Computed values

H-terminated Ge(100)-(2×1) (one H per dimer atom), etch step (*Ge)2(*GeH)Ge• + NF3(g) → (*Ge)2(*GeH)GeF + NF2(g) (the dangling bond taking F from NF3), 1.28 nm² cell / HSE06-D3(BJ)//r²SCAN+rVV10 (remark: its k-points omit Γ, so the gap may be too wide) / lowest unoccupied eigenvalue of the reacted slab, referenced to the vacuum level, with no gas-phase products present -3.66 eV
hydroxylated α-cristobalite SiO<sub>2</sub>(101) (single silanols, 4.9 OH/nm²), reaction O-BCl2* + H2 → O-BHCl* + HCl (co-reactant's ligand exchange; following O-H* + BCl3 → O-BCl2* + HCl; the grafted B is bonded to one O of the surface), 1.63 nm² cell / HSE06-D3(BJ)//r²SCAN+rVV10 / lowest unoccupied eigenvalue of the final-state slab (E<sub>vac</sub> = 0, any gas-phase product removed) -1.43 eV
(110)-oriented silicon in which every top surface atom carries one H atom, etch step (*Si)(*SiH)2Si• + CHF3(g) → (*Si)(*SiH)2SiF + CHF2(g) (the dangling bond taking F from CHF3), 1.25 nm² cell / r²SCAN+rVV10 (remark: its k-points omit Γ, so the gap may be too wide) / lowest unoccupied eigenvalue of the reacted slab, referenced to the vacuum level, with no gas-phase products present -3.37 eV